compound & space group & functional & energy of formation [eV per atom] \\
\hline
KMg2RhSb3O11(OH) & #2 & r²SCAN & -1.81 \\